Simulation summary

Q: What does r²SCAN+rVV10 give for Ag2MgSn2Cl8 in Pnn2?
A: The effective hole mass m_h* along the direction of largest mass is 3.63 m_0, the vertical energy spacing from the valence band edge to the next band below is 0.14 eV, the closest approach in energy of the top valence band to the next lower band around the VBM is 0.00 eV and the energy separation between the VBM and the opposite-spin valence band edge is 0.00 eV.

Q: What does r²SCAN+rVV10 give for SrPr2Al2O7 in I4/mmm (remark: or more)?
A: The effective hole mass m_h* along the direction of largest mass is 50 m_0.

Task: estimate the r²SCAN+rVV10 result for K2Na2Bi2Si2O7(CO3)2 in #5 (remark: or more).
Answer: effective hole mass m_h* along the direction of largest mass 50 m_0

Task: estimate the a calculation of effective masses (r²SCAN on HSE06's structure, without spin-orbit coupling) result for Be7Si11C4N14 in #26 (remark: or more).
Answer: effective hole mass m_h* along the direction of largest mass 50 m_0

Task: estimate the r2SCAN meta-GGA result for LaAgO2 in #166.
Answer: effective hole mass m_h* along the direction of largest mass 4.79 m_0, vertical energy spacing from the valence band edge to the next band below 0.13 eV, closest approach in energy of the top valence band to the next lower band around the VBM 0.00 eV and energy separation between the VBM and the opposite-spin valence band edge 0.00 eV

Q: What does r²SCAN+rVV10 give for Ca2BiI in R-3m?
A: The effective hole mass m_h* along the direction of largest mass is 1.80 m_0, the vertical energy spacing from the valence band edge to the next band below is 0.00 eV, the closest approach in energy of the top valence band to the next lower band around the VBM is 0.00 eV and the energy separation between the VBM and the opposite-spin valence band edge is 0.00 eV.

Q: What does r2SCAN meta-GGA give for Y2AgGaO5 in #157 (remark: or more)?
A: The effective hole mass m_h* along the direction of largest mass is 50 m_0.

Q: What does r2SCAN meta-GGA give for BaGa4O7 in P63/m?
A: The effective hole mass m_h* along the direction of largest mass is 11.31 m_0, the vertical energy spacing from the valence band edge to the next band below is 0.05 eV, the closest approach in energy of the top valence band to the next lower band around the VBM is 0.00 eV and the energy separation between the VBM and the opposite-spin valence band edge is 0.00 eV.

Q: What does r2SCAN meta-GGA give for Mg27Cd8SnTe36 in #115 (remark: or more)?
A: The effective hole mass m_h* along the direction of largest mass is 50 m_0.

Q: What does a calculation of effective masses (r²SCAN on HSE06's structure, without spin-orbit coupling) give for Ca3Al4O9 in #35 (remark: or more)?
A: The effective hole mass m_h* along the direction of largest mass is 50 m_0.